{"formula": "CaYPS", "sg": "R3m, rhombohedral", "xc": "r²SCAN", "B0 [GPa]": 70}
{"formula": "Si7C2Ge5", "sg": "C2, monoclinic", "xc": "GFN1-xTB (tight binding)", "B0 [GPa]": 106}